crystal & space group & case & functional & remark & result \\
\hline
tungsten carbide & P$\bar{6}$m2, No. 187 & Br trapped at a vacancy of W, Br coordinated by 6 C and 2 W, vacancy formation energy included, Br from HBr releasing H$_{2}$, removed W referenced to elemental W & PBEsol on rescaled r²SCAN geometries & not checked against measurements & energy of solution ΔE$_{sol}$ (ZPE not included) 9.36 eV; impurity solution energy after r2SCAN zero-point correction 9.36 eV \\
(101) face of α-cristobalite (SiO$_{2}$) bearing 4.9 single silanols (≡Si–OH) per square nanometre & - & reaction O-H* + SiH3Cl → O-SiH3* + HCl (first ligand exchange), in-plane supercell area of 1.63 nm² & transition-state theory on r²SCAN+rVV10 & this method missed its lab check on barriers & log10 of the number of barrier crossings per second per free site from the gas at 1 Torr and 100 °C -5.2; log10 of the number of barrier crossings per second per free site from the gas at 1 Torr and 200 °C -3.8; log10 of the number of barrier crossings per second per free site from the gas at 1 Torr and 300 °C -2.9; log10 of the number of barrier crossings per second per free site from the gas at 1 Torr and 400 °C -2.3; log10 of the rate constant (s⁻¹) for reaction from the adsorbed state at 100 °C 1.1; log10 of the rate constant (s⁻¹) for reaction from the adsorbed state at 200 °C 3.3 \\
θ-alumina & C2/m, No. 12 & vacancy–gallium defect pair (VO–GaAl), charge -1, spin 1/2, on the Al site with 4 O at a mean 1.77 Å and the O site with 3 Al at a mean 1.79 Å, about C1 symmetry, nucleus: Al with 5 O at 1.89 to 2.05 Å, with the most spin & DD-PBE0 on HSE06 geometries & the sign means little, as η is near 1 & ²⁷Al quadrupolar coupling constant -4.77 MHz \\
IrAl(110)/Pca2_1-Hf$_{0.5}$Zr$_{0.5}$O$_{2}$(001)/IrAl(110) heterostructure under short-circuit boundary conditions & - & 8 cation planes thick, ordered alloy, CsCl-type IrAl strained to fit the film, abrupt single-domain model, polarization counted from cubic fluorite, polarized from bottom to top, with one O moved from the film's outermost layer into the electrode at the top interface, one per 79 Å², neutral cell & r²SCAN+rVV10 & not checked against measurements; an electrode reconstructed; the defect may be spread over several sites & defect-induced Bader electron gain of the bottom electrode's own atoms -0.12; defect-induced change in total Bader electron population of the top electrode's host atoms -0.64; Bader atomic charge of the relocated O -1.60 e; d$_{pen}$ of the moved O past the electrode's first metal plane 1.17 Å \\
alpha-arsenic telluride & - & palladium at the arsenic position (PdAs), 4i lattice site bonded to 6 Te, mean bond length 2.87 Å, formation energies referenced to the elements in their standard phases & r²SCAN+rVV10 with HSE06 band edges & not checked against measurements & formation energy for E$_{F}$ in the middle of the band gap -0.52 eV; favored charge state for the Fermi level at the gap center 1 e \\
non-polar Pbcn phase of HfO$_{2}$ with 6.25% of the cations replaced by La and 6.25% by V & - & 0 GPa, Hf$_{28}$La$_{2}$V$_{2}$O$_{64}$ quasirandom supercell, single configuration & HSE06 on r²SCAN+rVV10 geometries & not checked against measurements & energy difference from the polar Pca2_1 phase, E − E(Pca2_1) -21.9 meV per formula unit \\
hydrogen-doped anatase TiO$_{2}$ (I41/amd), 0.781% O-site substitution, 4.6×10²⁰ cm⁻³ & - & periodically doped with neutral impurities, r2SCAN cell parameters from before doping, excluding SOC & LAK on r²SCAN geometries & not checked against measurements & band velocity at the Fermi surface normalized to the undoped band's (corrected for the dopant array's band folding) 0.94; spectral weight of the unfolded band at the Fermi surface 97 %; H-projected weight of the band at E$_{F}$ 0.0 %; projected weight of the undoped band on the atom to be replaced, at the Fermi surface 0.0 % \\
bixbyite yttrium oxide & - & gold interstitial ($\mathrm{Au_{i}}$), at the lowest point of the migration energy curve & DFT (PBEsol) & not checked against measurements & relaxation volume ΔV$_{rel}$ of the +1 charge state, Fermi energy at the valence band edge 15.3 Å3; relaxation volume in charge state +1 with the Fermi level at the conduction band minimum 19.4 Å3 \\
bond scission in Mo(NH$_{3}$)(PF$_{3}$)* to give Mo(NH$_{3}$)* and PF$_{3}$* on a β-Mo$_{2}$N(001) slab terminated by Mo and N atoms & - & - & optB88-vdW//rev-vdW-DF2 & the same calculation in rev-vdW-DF2 missed its lab check; only an estimate, as no saddle converged; the top lies below the separated reactants or products & activation energy from the adsorbed reactant -0.03 eV \\
inward diffusion of N at the Si/Ti-terminated Ti5Si3(0001) surface & - & the most weakly bound atom of an adsorbed layer of 4.2 N atoms/nm² (2 per cell), with the others left on the surface, from its most stable site up to 2.15 Å deep to that 2.15 to 4.3 Å deep & rev-vdW-DF2 + harmonic transition-state theory & not checked against measurements & lg(k/s⁻¹) at 200 °C -15.8; lg(k/s⁻¹) at 300 °C -10.7; lg(k/s⁻¹) at 400 °C -7.2 \\
free-standing Hf$_{0.5}$Zr$_{0.5}$O$_{2}$ slab (parent phase: polar orthorhombic Pca21, orientation: (011), cation layers: 8) & - & [001] polar axis, Hf and Zr on alternating atomic planes, HCl adsorbed on both surfaces at 1 per 37 Å² each & r²SCAN+rVV10 & not checked against measurements; it may have no barrier to the lower form; only metastable & average bond length of Cl bonded to 1 cation at the positive polar face 2.41 Å; mean q$_{Bader}$ of Cl (1 cation neighbors) at the P⁺ face -0.68 e; average cation–OH bond length for 2-fold coordinated OH on the positive polar surface 2.20 Å; average Bader charge q$_{B}$ of OH bridging 2 cations on the positively polarised face -0.71 e \\
vitreous Sc$_{2}$O$_{3}$ & - & one He atom, most stable site in a single supercell, center 2.08 Å from the nearest unperturbed host atom, shortest guest–host distance d(He–O) = 2.51 Å & r²SCAN on r²SCAN+rVV10 geometries & not checked against measurements; a learned potential made the glass; bonds of the glass change & E(host + dissolved gas) − E(host) − E(free gas) 0.33 eV \\
Co_4/CH$_{3}$–Si(111) (one CH$_{3}$ on each top-layer Si atom) & - & adsorbed without reacting with the surface & r²SCAN+rVV10 & this method missed its lab check; may include a change of the surface itself; an atom lies within the surface; the lowest form lies wholly beneath the top layer; the two forms lie at unlike depths, so it's no preference of shape; its magnetic state differs between methods; the flat form isn't level & total energy difference, heaped or upright configuration minus flat-lying configuration 3.11 eV \\
HCHO* → CH$_{2}$* + O* step on the (0001) facet of Ru precovered with 1.3 DMPD per nm² & - & 1.59 nm² cell, dmpd: 2,4-dimethylpentadienyl & harmonic transition-state theory on optB88-vdW//rev-vdW-DF2 & the same calculation in rev-vdW-DF2 missed its lab check on clean surfaces' barriers & log10 k$_{fwd}$ (s⁻¹) at 200 °C 2.3; log10 k$_{fwd}$ (s⁻¹) at 300 °C 4.2; log10 k$_{fwd}$ (s⁻¹) at 400 °C 5.6; log10 of the reverse rate coefficient in s⁻¹ per surface site at 300 °C, for unit coverages of the reacting species -4.5 \\
cubic (zinc-blende) ZnS(110) with H$_{2}$S adsorbed two-thirds molecularly and one-third dissociatively as SH and H, at one molecule per surface Zn site & - & band of the S-H stretch of weakly hydrogen-bonded SH bonded to three Zn (one mode per cell) at the reacting site before the step S-H* + HfCl4 → S-HfCl3* + HCl, in-plane cell area of 1.2 nm² & DFT (PBEsol) & - & average interatomic distance in the bonds that stretch 1.373 Å \\
amorphous phase of In-Ga-Zn-O with 3:2:1 cation stoichiometry & - & Zn atom (bonded to 5 O at 1.97 to 2.16 Å), pristine, quenched model 4 & r2SCAN meta-GGA & such values missed their lab check; a learned potential made the glass & zinc-67 quadrupolar coupling C_Q 8.6 MHz; asymmetry parameter η of the electric field gradient tensor 0.41 \\
amorphous ternary oxide containing gallium and zinc in a mole ratio of 5 to 1 & - & Ga atom (with a share of the trapped electrons; neighbours O at 1.89, 1.90, 1.95 and 2.10 Å; nearest metal Ga at 2.38 Å; 1.45 Å from the defect) at an O vacancy with one H 3.9 Å away (charge -1; as H on metal; the missing O was bonded to 2 Ga and 2 Zn; the metals nearest to the vacant site are Ga at 1.4 Å, Ga at 1.7 Å, Ga at 2.1 Å, Ga at 3.0 Å and Ga at 3.6 Å) & r2SCAN meta-GGA & such values missed their lab check; a learned potential made the glass; metals trap two of the electrons; the sign means little, as η is near 1 & ⁷¹Ga quadrupolar coupling constant C_Q -12.6 MHz; asymmetry parameter η of the electric field gradient tensor 0.93 \\
the gas-phase abstraction RhH(CO)4 + Cl → Rh(CO)4 + HCl & - & - & ωB97X-D3(BJ) & - & first reactant's reacting Rh–H bond length 1.58 Å; MBO(Rh–H) for the reacting bond in the first reactant 0.78; first reactant's Hirshfeld charge on rhodium 0.16 e \\
CdTe & F-43m & in shear on (111) along [-1-12], other stresses relaxed & DFT (PBEsol) & - & shear stress (true) at 21% applied shear strain 2.76 GPa; shear stress (true) at 24.5% applied shear strain 3.24 GPa \\
SiO$_{2}$-covered GaN(1$\bar{1}$00) & - & N atom (bonded to 1 Si at 1.76 Å and 3 Ga at 1.92 to 2.02 Å; 2.0 Å from the defect's centre; 0.9 Å into the GaN from the interface) at a Ga dangling bond (backed by three N) (charge 0; spin moment 1 μB; 0.6 Å into the GaN from the interface) in a stack & HSE06 hybrid DFT & one small model of the interface & ground-state intrinsic atomic orbital (IAO) charge on the nitrogen atom -0.94 e \\
zinc oxide & - & magnesium–lithium defect pair (MgZn–LiZn), charge 0, spin 1/2, about Cs symmetry, nucleus: Li with 3 O at 1.88 to 1.89 Å, part of the defect, 2.5 Å from the atom with the most spin & DD-PBE0 on HSE06 geometries & - & isotropic hyperfine constant a(⁷Li) -4.18 MHz; dipolar HFCC A$_{dip}$ of ⁷Li (A∥ = A$_{iso}$ + 2A_dip) 1.72 MHz; ⁷Li quadrupolar coupling constant C$_{Q}$ -0.37 MHz; spin-up minus spin-down electron count in the atom's Voronoi cell 0.002 electrons \\
amorphous HfO$_{2}$ on an amorphous InGaZnO$_{4}$ substrate & - & Ga atom (bonded to 3 O at 1.91 to 2.00 Å and 1 In at 2.96 Å; 1.6 Å from the defect's centre; 6.6 Å into the amorphous InGaZnO4 from the other interface) at an O vacancy (charge 0; 6.5 Å into the amorphous InGaZnO4 from the interface) in a stack & PBEsol ΔSCF on HSE06 geometries & atoms' shifts narrowly missed their lab check; one small model of the interface & Ga 2p chemical shift from the average binding energy in the bulk-like region of the amorphous InGaZnO$_{4}$ in the absence of the defect -0.12 eV; gallium 2p chemical shift excluding final-state screening, referred to the average photoemission line inside the amorphous InGaZnO$_{4}$ film without the defect 0.50 eV; core-hole screening part of the gallium 2p XPS peak shift from the mean position inside the defect-free amorphous InGaZnO$_{4}$ layer -0.62 eV \\
diamond (carbon) & - & gold substitutional (AuC), charge 0, spin 3/2, about Td symmetry, nucleus: C with 4 C at 1.52 to 1.54 Å, 5.07 Å from the atom with the most spin, mean of 12 alike & r²SCAN on HSE06 geometries & - & spin-up minus spin-down electron count in the atom's Voronoi cell 0.008 electrons \\
interstitial H in a-InGaZnO$_{4}$ cooled at a rate of 270 K ps⁻¹ & - & model 5 (168 atoms/cell) & HSE06 (relaxed in HSE06) + transition-state theory with r²SCAN prefactors & a learned potential made the glass; the activation energy is too high, to judge by measurements & log10 of the defect diffusion coefficient in cm²/s for charge state +1 at 100 °C -14.1; log10 of the defect diffusion coefficient in cm²/s for charge state +1 at 200 °C -11.6; log10 of the defect diffusion coefficient in cm²/s for charge state +1 at 300 °C -9.9; log10 of the defect diffusion coefficient in cm²/s for charge state +1 at 400 °C -8.8 \\